Calculations on GaO [Pbca, #61] with DFT (r2SCAN) yield an ε_∞ (r2SCAN) of 4.21.
With DFT (r2SCAN), we obtain for Tl8SeSBr4 [I-4, #82] an ε_∞ (r2SCAN) of 6.86.
With DFT (r2SCAN), we obtain for Lu2IBr5 [Fdd2] an ε_∞ (r2SCAN) of 3.32.
Calculations on RhSiSe [Pbca, #61] with DFT (r2SCAN) yield an ε_∞ (r2SCAN) of 17.07.